Calculated properties

Ge(110) with a full layer of H, one on each top Ge atom, etch step Br2(g) → Br (held as an anion, near the surface but with no covalent bond to it) + Br (on the site's own Ge and its neighbour Ge), with the surface's Ge-Ge (the named bond) parted (the first reaction of Br2 near the Ge-Ge chain bond of (*Ge)(*GeH)2GeBr), 1.36 nm² surface cell by transition-state theory on r2SCAN+rVV10 (remark: this method missed its lab check on barriers; a lower path may exist; another bond may react more easily) => log10 of the rate in s⁻¹ at which a free site reacts over the barrier with the gas at 1 Torr, 25 °C -5.4, log10 of the rate in s⁻¹ at which a free site reacts over the barrier with the gas at 1 Torr, 250 °C -2.2, log10 of the rate in s⁻¹ at which a free site reacts over the barrier with the gas at 1 Torr, 600 °C -0.4, log10 of the rate coefficient in s⁻¹ for crossing the activation barrier from the adsorbed state, 25 °C -0.8, log10 of the rate coefficient in s⁻¹ for crossing the activation barrier from the adsorbed state, 250 °C 4.9, log10 of the rate coefficient in s⁻¹ for crossing the activation barrier from the adsorbed state, 600 °C 7.9
(101)-oriented SiO2 in the alpha-cristobalite phase with 4.9 surface Cl atoms per nm², etch step (*O)SiCl3 + Cl2(g) → *OCl + SiCl4(g) (Cl2 breaking the last Si-O back bond; once the site has reacted with 2 HCl), 1.63 nm² surface cell by transition-state theory on HSE06-D3(BJ)//r2SCAN+rVV10 with a ωB97M-V cluster correction (remark: r2SCAN+rVV10 missed its lab check on barriers; a lower path may exist) => log base 10 of the number of barrier crossings per second per open site from the gas at 25 °C and 1 Torr -51.1, log base 10 of the number of barrier crossings per second per open site from the gas at 250 °C and 1 Torr -28.2, log base 10 of the number of barrier crossings per second per open site from the gas at 600 °C and 1 Torr -15.9, log₁₀[k(25 °C)/s⁻¹] for reaction from the adsorbed complex -45.8, log₁₀[k(250 °C)/s⁻¹] for reaction from the adsorbed complex -21.3, log₁₀[k(600 °C)/s⁻¹] for reaction from the adsorbed complex -8.2
Si(111), with one OH on each top Si atom, etch step (*Si)3Si(OH) + HCl(g) → (*Si)2SiCl(OH) + *SiH (HCl breaking the Si-Si back bond), 1.15 nm² cell by transition-state theory on rev-vdW-DF2//r2SCAN+rVV10 (remark: r2SCAN+rVV10 missed its lab check on barriers; a higher saddle may lie on the way; a lower path may exist; the saddle covers only a later part of the step) => log base 10 of the number of barrier crossings per second per open site from the gas at 25 °C and 1 Torr -10.7, log base 10 of the number of barrier crossings per second per open site from the gas at 250 °C and 1 Torr -5.1, log base 10 of the number of barrier crossings per second per open site from the gas at 600 °C and 1 Torr -1.9, log₁₀[k(25 °C)/s⁻¹] for reaction from the adsorbed complex -9.4, log₁₀[k(250 °C)/s⁻¹] for reaction from the adsorbed complex 0.3, log₁₀[k(600 °C)/s⁻¹] for reaction from the adsorbed complex 5.5
NH2/NH-terminated β-Si3N4(0001) (6.0 and 6.0 nm⁻², respectively), reaction N-SiH(NH2)2* + NH3 → N-Si(NH2)3* + H2 (co-reactant's ligand exchange; following N-H* + SiH2Cl2 → N-SiH2Cl* + HCl and then N-SiH2Cl* + NH3 → N-SiH2(NH2)* + HCl and then N-SiH2(NH2)* + NH3 → N-SiH(NH2)2* + H2; the grafted Si is bonded to one NH of the surface), 1.50 nm² supercell by transition-state theory on r2SCAN+rVV10 (remark: this method missed its lab check on barriers; a higher saddle may lie on the way) => decadic logarithm of the rate of passage over the barrier (s⁻¹ per empty site) starting from gas at 1 Torr and 100 °C -14.8, decadic logarithm of the rate of passage over the barrier (s⁻¹ per empty site) starting from gas at 1 Torr and 200 °C -11.3, decadic logarithm of the rate of passage over the barrier (s⁻¹ per empty site) starting from gas at 1 Torr and 300 °C -9.0, decadic logarithm of the rate of passage over the barrier (s⁻¹ per empty site) starting from gas at 1 Torr and 400 °C -7.4, log10(kf/s⁻¹) at 100 °C starting from the adsorbed pre-reaction complex -10.0, log10(kf/s⁻¹) at 200 °C starting from the adsorbed pre-reaction complex -5.6